crystal; space group; case; theory; remark; ²⁷Al isotropic hyperfine coupling constant [MHz]; b(²⁷Al) = (A_∥ − A_iso)/2 [MHz]
2H-aluminum nitride; -; Al on the N site, charge +1, spin 3/2, about C3v symmetry, nucleus: Al with 3 N at 1.85 to 1.86 Å and 1 Al at 2.37 Å, 2.37 Å from the atom with the most spin, mean of 3 alike; PBEsol on HSE06 geometries; the isotropic part lacks core polarization; 66.5; 8.99
alpha-alumina; -; Si atom occupying an Al lattice site next to a missing Al atom, charge 0, spin 1, about C1 symmetry, nucleus: Al with 6 O at 1.84 to 1.99 Å, 1.87 Å from the atom with the most spin, mean of 2 alike; PBEsol on HSE06 geometries; the isotropic part lacks core polarization; -8.11; 0.46
HfZrO4; Pc; Al on Zr's site, polar orthorhombic phase, Hf and Zr in alternate (001) planes, charge +1, spin 1, about C1 symmetry, nucleus: Al with 6 O at 1.90 to 2.03 Å, part of the defect, 1.95 Å from the atom with the most spin; HSE; "a lower, rearranged state exists; the isotropic part lacks core polarization"; -20.5; -0.46